Simulation summary

[HSE06+D3(BJ)] SnH2F2 (space group P21), 2D slab, 1-layer: calculated smallest direct gap = 5.804 eV
[N12-SX] Al3BP3As(100) surface (space group Pmm2), 9.2 Å thick film: calculated smallest direct gap = 1.428 eV
[DFT-LDA] BiInSb2Se6 (space group Cm), 2D slab, 1-layer: calculated smallest direct gap = 1.076 eV
[DFT (PBEsol)] Cs2CaCdI6, film with its surfaces parallel to the (10-10) planes, ≈7 Å thick, I → Cl substitution at the outermost I sites: calculated smallest direct gap = 2.881 eV
[HSEsol] BaAuSbTe3(010) surface (space group P21/m), 6.7 Å thick film: calculated smallest direct gap = 1.156 eV
[HISS] CsCaBr3 (space group Cmcm), (100) surface, 8.6 Å film: calculated smallest direct gap = 4.940 eV
[TASK] BeCdO2(110) surface (space group I-42d), 8.2 Å thick film: calculated smallest direct gap = 3.044 eV
[HSE06 hybrid DFT] IrPTe(001) surface (space group Pbca), 18.3 Å thick film: calculated smallest direct gap = 1.303 eV
[HSE06 hybrid DFT] ordered CaAuP0.5Sb0.5(11-20) surface (space group P3m1), 6.7 Å thick film: calculated smallest direct gap = 1.811 eV
[DFT-LDA] Ga4BP5 (space group R3m): calculated smallest direct gap = 0.693 eV
[DFT (PBEsol)] Cu2HgSiS2Se2(110) surface (space group Fmm2), 11.1 Å thick film: calculated smallest direct gap = 0.240 eV
[HSE06 hybrid DFT] Cu2CdIn2Se5(010) surface (space group Cm), 4.1 Å thick film: calculated smallest direct gap = 1.812 eV